formula & system & method & remark & calculated VBM–CBM gap (counting any defect levels) [eV] \\
\hline
polar orthorhombic (Pca21) HfO2 with La on 12.5% of the cation sites and F on 6.25% of the anion sites & stress-free, one quasi-random Hf28La4O60F4 cell & HSE06 on r²SCAN+rVV10 geometries & not checked against measurements & 5.91 \\